With HSE06-D3(BJ)//r2SCAN+rVV10 with a CCSD(T) cluster correction, we obtain for the etch step (*O)3SnF + H2O(g) → (*O)2SnF(OH)···*OH (H2O adding across the Sn-O back bond; Sn in place of the reacting Si atom) on α-cristobalite SiO2(101) with 4.9 single silanols per nm² (1.63 nm² cell) (remark: r2SCAN+rVV10 missed its lab check on barriers) a ΔE‡ relative to the adsorbed reactants of 0.81 eV, a TS energy relative to isolated reactants of -0.06 eV and an Ea (reverse) of 0.48 eV.